HSE06 on r2SCAN geometries predicts that an O atom (bonded to 1 In, 1 Ga and 1 Zn at 1.84 to 2.01 Å) in amorphous InGaZnO4 (defect-free, quenched sample 4) (remark: such values missed their lab check; a learned potential made the glass) has a C_Q(¹⁷O) of 5.07 MHz.